Calculated properties

crystal; symmetry; system; method; remark; result
RuRh2Pd; #166; -; MACE-MPA-0 (machine-learned potential); -; bulk elastic modulus 251 GPa
YScInAl; #99; Cd_In, 1 out of 8; r2SCAN; -; "unit cell dimension a 3.559 angstrom; unit cell dimension c 7.194 angstrom; mean dopant–neighbour distance over the 14 closest atoms 3.309 angstrom; change in average atomic volume -0.162 %"
KScRu2O6; #44; (100) slab, 5.6 Å thick film; HSE06; -; computed E_gap 1.53 eV
In4Ga2As3Sb3; Pm; neutral Ga-on-Sb antisite (next to 4 In), 24-atom cell; PBEsol; -; mean density of states in a window of roughly ±0.4 eV centred on EF 0.177 states/eV per atom
AgPSe; #62; (100) slab, 18.4 Å thick film; PET-MAD-S 1.6 (machine-learned potential); -; surface energy γ 0.15 J m-2
In2AsSb; P4/nmm; -; LDA; doubtful: it includes the strain energy of another functional's geometry; formation energy -0.02 eV/atom
Sc5Pd4Si6; C2/m; -; HSE06; -; mean density of states in a window of roughly ±0.4 eV centred on EF 0.214 states/eV per atom
CsNiF3; #160; Mn_Ni (site 1 of 2), 1 out of 6; PBEsol; doubtful; computed max. energy gap near EF 0.875 eV